Simulation summary

Compound, Space group, Case, Theory, Remark, Result
free pair of neutral cobalt and xenon atoms, -, "lowest-energy state found, with respect to the isolated atoms", scalar-relativistic MP2, not checked against measurements, energy relative to the separated atoms at R = 0.9 Å 257.7 eV; energy relative to the separated atoms at R = 1 Å 157.6 eV; energy relative to the separated atoms at R = 1.1 Å 98.95 eV; energy relative to the separated atoms at R = 1.3 Å 41.49 eV; energy relative to the separated atoms at R = 1.4 Å 26.40 eV; energy relative to the separated atoms at R = 2.2 Å 0.561 eV
gas-phase dissociative ionization e⁻ + SbMe2(NCO) → SbMe2 + NCO⁺ + 2 e⁻, -, -, CCSD(T)//ωB97X-D3(BJ), not checked against measurements, 0 K thermochemical threshold energy 15.24 eV
elementary step Ta(CH3)* + H* → Ta* + CH4* on Al3Ta(110) with Al termination, -, -, harmonic transition-state theory on r2SCAN+rVV10//rev-vdW-DF2, "the same calculation in rev-vdW-DF2 missed its lab check on barriers; the saddle is only one stage's, and another may be higher; a lower minimum lies just before the saddle; DFT didn't follow the whole path", "log10 of the forward rate coefficient in s⁻¹ per surface site at 200 °C, for unit coverages of the reactants 9.0; log10 of the forward rate coefficient in s⁻¹ per surface site at 300 °C, for unit coverages of the reactants 9.7; log10 of the forward rate coefficient in s⁻¹ per surface site at 400 °C, for unit coverages of the reactants 10.2"
gas-phase dissociation CF3C≡CF → C3F3 + F, -, parent molecule: tetrafluoropropyne, r2SCAN-D4//ωB97X-D3(BJ), not checked against measurements, BDE at 0 K 4.60 eV
"Cu_5 adsorbed on Si0.5Ge0.5(100)-(2×1) with two H atoms per surface dimer, one at each end", -, "lowest-energy isomer identified, without surface reaction", GGA-PBEsol, the same calculation in r2SCAN+rVV10 missed its lab check; rests on an intact structure that is metastable against reacting with the surface, energy per atom above the bulk-metal reference 1.14 eV; energy released per atom on forming the adsorbed cluster from free gas-phase atoms (positive if exothermic) 2.94 eV; ΔE of fission into supported clusters of size 3 and 2 0.93 eV
gaseous Cu(NH2)(acac), -, name: (acetylacetonato)(amido)copper, PBE0-D3(BJ)//ωB97X-D3(BJ), not checked against measurements, ionisation energy (vertical) 8.04 eV
a-SiO2 (4.1 OH/nm²), -, "reaction O-H* + Mo(PhEt)2 → O-Mo(PhEt)(PhEt·H)* (Mo(PhEt)2 = bis(ethylbenzene)molybdenum) at a full inhibitor layer of (dimethylamino)trimethylsilane (bound by SiMe3(NMe2) + H* → SiC3H9* + C2H7N; 2.8 per nm²), 10 Pa gas pressure, 1.45 nm² cell", transition-state theory on r2SCAN+rVV10, "not checked against measurements; a spectator ligand has slipped on or left its metal; an unconfirmed saddle; one patch of a glass that a learned potential made; the product can fall back, so it assumes a further step that takes 1 s; the slab has a lower form; with estimated vibrations", "log10 of the net rate per site in s⁻¹ at 150 °C, for this reaction in the absence of competing ones -45.4; log10 of the net rate per site in s⁻¹ at 250 °C, for this reaction in the absence of competing ones -39.7; log10 of the net rate per site in s⁻¹ at 350 °C, for this reaction in the absence of competing ones -35.8"
the aqueous cleavage of the Si-Ge bond of Si(OH)3-GeH3 (a cluster model of SiGe) by HF2⁻, -, "3 further explicit waters, etchant at 1 mol/L, associative path", LC-ωPBE-D3(BJ)/SMD//B3LYP-D4, this method missed its lab check, "complexation free energy at 25 °C (reactant complex minus separated reactants) 14.8 kJ mol⁻¹; relative Gibbs energy of TS1 (Si-F bond forming and H transfer, 25 °C, separated reactants taken as zero) 49.6 kJ mol⁻¹; Gibbs free energy of the first intermediate (adduct) relative to the separated reactants at 25 °C 37.0 kJ mol⁻¹; ΔG(TS2, Si–Ge cleavage + H transfer) vs. separated reactants at 25 °C 63.1 kJ mol⁻¹; G(INT2) − G(separated reactants) at 25 °C (bond broken, new group on the center) 42.3 kJ mol⁻¹; Gibbs free energy of the product complex relative to the separated reactants at 25 °C -87.3 kJ mol⁻¹"
monoclinic HfO2, P21/c, "silicon-silicon pair (Si_Hf–Si_Hf), charge 0, C1 symmetry, local vibrational mode: the highest of 2, mainly a stretch of O-Si", HSE06 at r2SCAN's lattice, "its lab check passed, but had no case like this", harmonic vibrational frequency 938 1/cm
gaseous NiCp(OH), -, name: (cyclopentadienyl)(hydroxo)nickel, B2GP-PLYP-D3(BJ)//ωB97X-D3(BJ), not checked against measurements, ionisation energy (vertical) 8.64 eV; AIE 8.40 eV
amorphous Ga2O3, -, "O atom (bonded to 3 Ga; 2.70 Å from the defect) at an O vacancy holding one H (charge -1; as H on metal; the missing O was bonded to 3 Ga; nearest metals Ga at 1.3 Å, Ga at 1.6 Å, Ga at 2.6 Å, Ga at 3.5 Å and Ga at 3.5 Å)", HSE06 on r2SCAN geometries, "such values missed their lab check; a learned potential made the glass; metals trap two of the electrons, and in HSE06 such forms are almost never as stable as charge +1", C_Q(¹⁷O) 5.25 MHz
clean CoSi2(111) surface with Si–Co–Si trilayer termination, -, "S atom (bonded to O and 2 Cl, and to Co of the surface) of intact adsorbed SOCl2, at a coverage of 0.91/nm²", r2SCAN ΔSCF on r2SCAN+rVV10 geometries, "its lab check passed, but had no case like this; at best metastable, as a reacted form is lower", "S 2p3/2 BE (vs. E_F, one-point calibration to experiment) 165.55 eV"
the gas-phase dissociative electron attachment e⁻ + BH2(SiMe3) → BH(SiMe3)⁻ + H, -, -, ωB97M-V//ωB97X-D3(BJ), not checked against measurements, 0 K thermochemical threshold energy 3.45 eV
"AlMe3 adsorbed on bare NiSi(010), in the setting Pnma, whose b is the shortest axis", -, molecularly adsorbed at 0.89 per nm², r2SCAN+rVV10, "not checked against measurements; the thin slab distorts; counts from the monomer, though the vapour can be largely dimers; the surface is metastable, as it has a lower form; at best metastable, as a reacted form is lower in r2SCAN+rVV10", "electronic adsorption energy ΔE_ads, exothermic negative -1.29 eV"
free pair of neutral beryllium and aluminum atoms, -, "spin treatment: unrestricted, state: lowest found", scalar-relativistic PBE0, unlike r2SCAN's, 2M_S at R = 0.8 Å 1; 2M_S at R = 0.9 Å 1
ZnGaInO4, P2/m, "native oxygen interstitial (O_i), Ga and Zn ordered in rows, charge +1, spin 1/2, about Cs symmetry, nucleus: O with 1 O at 1.31 Å, 1 Ga at 2.04 Å and 1 In at 2.31 Å, part of the defect and with the most spin", r2SCAN on HSE06 geometries, "the state is in doubt; the sign means little, as η is near 1", eQV_zz/h at the ¹⁷O nucleus -13.3 MHz
adsorbed H2O on clean Cu2O(111), -, molecularly adsorbed at 0.81 per nm², r2SCAN+rVV10, -, "shortest bond from adsorbate O to surface Cu 1.94 Å; shortest hydrogen bond (O-H···O), adsorbate H to acceptor 1.95 Å; largest O-H bond length change, adsorbed minus free molecule 0.026 Å"
one Sr atom on free-standing pristine monolayer 1H-MoSe2, -, at the transition state for passing through, r2SCAN+rVV10, -, sheet deformation energy 6.81 eV
"In-Ga-Zn oxide (amorphous, 1:1:2 metal atomic ratio)", -, "Ga atom (bonded to 4 O at 1.82 to 1.95 Å), defect-free quenched configuration #1", r2SCAN with semicore states, such values missed their lab check; a learned potential made the glass, NQCC C_Q for Ga-71 -23.1 MHz
gas-phase reaction Si(NMe2)3(OEt) → Si(NMe2)3 + OEt, -, -, a collision-limit estimate on ωB97M-V//PBE0-D3(BJ), not checked against measurements, upper bound on log10(k∞/s⁻¹) at 200 °C -35.2; upper bound on log10(k∞/s⁻¹) at 300 °C -25.4; upper bound on log10(k∞/s⁻¹) at 400 °C -18.5
gas-phase dissociative ionization e⁻ + TeH(SMe) → TeH + SMe⁺ + 2 e⁻, -, -, r2SCAN-D4//ωB97X-D3(BJ), not checked against measurements, 0 K thermochemical threshold energy 11.09 eV
"hydroxylated α-Al2O3(0001), with 15.3 bridging OH per nm²", -, "N atom (in C9H17N2Zr; bonded to 2 C and Zr; one of 2 alike) of the adsorbed product of the step O-H* + ZrCp(NMe2)3 → O-Zr(C5H5)(NMe2)2* + HNMe2, coverage 0.73 per nm²", HSE06 ΔSCF on r2SCAN+rVV10 geometries, not checked against measurements; the product may have lower forms, "N 1s XPS peak shift on the binding-energy scale, referenced to the N site bonded to 2 C and Zr in the gas-phase ZrCp(NMe2)3 precursor -1.72 eV"
the gas-phase dissociative ionization e⁻ + GeCl3Br → GeCl3 + Br⁺ + 2 e⁻, -, -, PBE0-D3(BJ)//ωB97X-D3(BJ), not checked against measurements, 0 K thermochemical threshold energy 14.90 eV
gas-phase dissociative electron attachment e⁻ + MoCl3(PMe3) → MoCl2(PMe3) + Cl⁻, -, -, PBE0-D3(BJ)//ωB97X-D3(BJ), not checked against measurements; a ground state's spin is unsure, 0 K thermochemical threshold energy 0.09 eV